Computed values

the reaction SOF3(g) + e⁻ → SOF2(g) + F⁻(g) was studied in PBE0-D3(BJ)//ωB97X-D3(BJ) (remark: not checked against measurements), where its thermochemical threshold at 0 K equals -2.13 eV.